Simulation summary

a P4mm BaTiO₃(001) ferroelectric capacitor with LaO-terminated LaNiO₃(001) top and bottom electrodes in short circuit (17 cation planes thick, ending in TiO2, cubic perovskite LaNiO3 strained to fit the film, abrupt single-domain model, at the interface that the polarization points toward) was studied in r2SCAN+rVV10 (remark: not checked against measurements), where its areal density of Ti(film)–La(electrode) contacts equals 25.4 per nm², its d_min(Ti_film–La_electrode) equals 3.49 Å, its ⟨d⟩ of Ti(film)–La(electrode) contacts equals 3.49 Å, its areal density of Ba(film)–La(electrode) contacts equals 6.4 per nm², its d_min(Ba_film–La_electrode) equals 4.11 Å and its ⟨d⟩ of Ba(film)–La(electrode) contacts equals 4.11 Å.